Al6NbZr in Cmmm by r2SCAN -> bulk modulus K 123 GPa
SiO2 (0001) (quartz structure) covered by Pt (001) by r²SCAN+rVV10 -> interfacial separation 3.00 Å
cubic PrH2 (110) deposited on hexagonal AlN (11-20), lattice match 2 by r²SCAN+rVV10 -> d_min (film–substrate) 1.75 Å, interfacial dipole -1.92 eV
cubic Si (111)/orthorhombic Y3TaO7 (110) heterointerface by r²SCAN+rVV10 with HSE06 band edges -> VBM of Si relative to Y3TaO7 3.38 eV, CBM of Si relative to Y3TaO7 -0.572 eV
YAlO3 (001) (orthorhombic perovskite structure) covered by Rh (001) by r²SCAN+rVV10 (remark: this method failed a lab check: a work of adhesion's change between two substrates) -> work of interfacial separation per unit area 1.68 J/m², effective work of adhesion min(W_sep, 2γ_metal) 1.68 J/m², contact angle (CA) 117 deg
Hf3O8Pd in P1 by r2SCAN -> mass density 9.36 g/cc, energy relative to competing phases 62 meV/atom, crystal binding energy relative to isolated atoms 6.73 eV per atom
tetragonal RuO2 (101) deposited on hexagonal Zn (0001) by r²SCAN+rVV10 -> interface separation energy 1.36 J/m², d_min (film–substrate) 1.98 Å, junction contact potential 1.03 eV
trigonal AlPO4 (0001)/hexagonal AcBr3 (10-10) heterointerface by r²SCAN+rVV10 with HSE06 band edges -> VBM of AlPO4 relative to AcBr3 -1.88 eV, CBM of AlPO4 relative to AcBr3 1.04 eV
cubic NaF (100) deposited on cubic Y2Ti2O7 (100) by r²SCAN+rVV10 -> interface separation energy 0.444 J/m², d_min (film–substrate) 2.12 Å, interfacial dipole -1.47 eV
orthorhombic NaMgF3 (010)/tetragonal HfO2 (100) heterointerface by r²SCAN+rVV10 with HSE06 band edges -> VBM of NaMgF3 relative to HfO2 -2.65 eV, CBM of NaMgF3 relative to HfO2 0.655 eV
Gd/Si (111) stack by r2SCAN -> specific interfacial energy -1.72 J/m²
B2Co3Fe4 in P4/mmm by r2SCAN -> maximum on-site magnetic moment 2.54 Bohr magnetons, μ_0M_s 1.97 T, modulus of the electron spin polarization P(EF) 44 %, energy by which FM order is favored over the best competing order 94 meV per magnetic atom
cubic RuAl (110) on top of rhombohedral B6P (10-11) by r²SCAN+rVV10 with HSE06 band edges (remark: this method failed a lab check: a barrier's change between two metals on one substrate) -> n-type barrier height 2.11 eV, p-type barrier height 1.09 eV
Pm-3n W(100) on R-3c InF3(10-14) by r²SCAN+rVV10 -> d_min (film–substrate) 1.94 Å, interfacial dipole -1.81 eV
rhombohedral Sb2Te3 (0001)/rhombohedral Al2O3 (0001) heterointerface by r²SCAN+rVV10 with HSE06 band edges -> VBM of Sb2Te3 relative to Al2O3 2.23 eV, CBM of Sb2Te3 relative to Al2O3 -5.75 eV
hexagonal BeO (10-10) deposited on orthorhombic GdAlO3 (110) by r²SCAN+rVV10 -> interface separation energy 1.92 J/m², d_min (film–substrate) 1.63 Å, interfacial dipole 1.66 eV
Fm-3m NaBr(100) on Fm-3m CaSe(100) by r²SCAN+rVV10 -> interface separation energy 0.714 J/m², d_min (film–substrate) 2.91 Å, interfacial dipole -0.402 eV
hexagonal TiB2 (10-11) deposited on cubic MgO (100), lattice match 2 by r²SCAN+rVV10 (remark: this method failed a lab check: work of separation) -> interface separation energy 1.09 J/m²
hexagonal NbGe2 (10-10) deposited on hexagonal CdS (11-20) by r²SCAN+rVV10 -> d_min (film–substrate) 2.40 Å, interfacial dipole -0.887 eV
BeGeN2 in Pmc21 by r2SCAN -> volume per atom 9.2 Å³/atom
cubic Cu (111) deposited on tetragonal TaBO4 (110) by r²SCAN+rVV10 -> d_min (film–substrate) 1.99 Å, interfacial dipole -0.177 eV
cubic NiSi2 (110) on top of cubic C (100), lattice match 3 by r²SCAN+rVV10 with HSE06 band edges (remark: this method failed a lab check: a barrier's change between two metals on one substrate) -> n-type barrier height 4.47 eV, p-type barrier height 0.836 eV
Fm-3m ScSe(100) on Fm-3m Rb2Te(110) by r²SCAN+rVV10 -> d_min (film–substrate) 3.04 Å, interfacial dipole 0.997 eV
Fm-3m TiN(100) on Pm-3m SrTiO3(100) by r²SCAN+rVV10 with HSE06 band edges (remark: this method failed a lab check: a barrier's change between two metals on one substrate) -> n-type barrier height 0.118 eV, p-type barrier height 3.22 eV